DFT results

Calculations on ordered Ge$_{0.125}$Si$_{0.875}$ in P-43m with GW (G0W0 from PBE) yield a computed energy gap of 0.8 eV.
Calculations on Cs$_{2}$Ni$_{6}$O$_{7}$ (cesium nickel oxide) in Pnnm with PBE+U yield a largest atomic spin magnetic moment of 1.770 μ_B.
Calculations on ordered Sn$_{0.5}$Ge$_{0.5}$N in Ima2 ((001) in-plane biaxial strain of +1%, no out-of-plane cell relaxation) with GGA-PBE yield a computed energy gap of 0.8 eV.
With GGA-PBE, we obtain for NbLi$_{2}$AsO$_{6}$ in R3 (remark: doubtful) an average electron effective mass of 1.02 m_0.
Calculations on the Mn-Pd compound MnPd in C2/m (under 6 GPa) with GGA-PBE yield a DOS near E$_{F}$ (about ±0.4 eV) of 0.751 states/eV per atom and a largest atomic spin magnetic moment of 3.458 μ_B. Experimentally, MnPd (P4/mmm) at ambient pressure has an ordered moment of 4.4 μB (for Mn, neutron diffraction).
With PET-OMat-S (machine-learned potential), we obtain for Ga$_{5}$AlAs$_{6}$ (gallium aluminum arsenide) in C222 an atomic volume of 24 Å3/atom.
With PBE+D3, we obtain for LuInGa$_{2}$O$_{6}$ (lutetium indium gallium oxide) in P-3m1 an atomic volume of 12 Å3/atom.
With PET-MAD-S 1.6 (machine-learned potential), we obtain for Ta2NbWAl12 in Pmmm a G$_{VRH}$ of 100.1 GPa and a Young's modulus E in the Hill approximation of 240.0 GPa.
Calculations on a sheet of HfZrBi$_{2}$Br$_{2}$ (hafnium zirconium bismuth bromide) (under an in-plane biaxial strain of +0.5%) with WC yield a DOS near E$_{F}$ (about ±0.2 eV) of 0.509 states/eV per atom.
With rev-vdW-DF2, we obtain for TiMoTe$_{4}$ (titanium molybdenum telluride) in P-6m2 (+0.75% [1-100]/[11-20] shear strain) an average nearest-neighbor distance of 2.754 Å, a shortest bond length from Mo to its first coordination sphere of 2.744 Å and a first-shell Mo bond distance (max.) of 2.750 Å.
Calculations on Ba$_{2}$LaTaO$_{6}$ (barium lanthanum tantalum oxide) in C2/m with GGA-PBEsol yield an atomic volume of 16 Å3/atom.
With GGA-PBE, we obtain for GaAlP2 in P3m1 (-1.5% uniaxial strain along [11-20]) a reciprocal of the direction-averaged inverse hole effective mass of 0.313 m_0, a strain-induced change in total energy of 2.001 meV/atom and a uniaxial stress σ (positive in tension) of -2.001 GPa.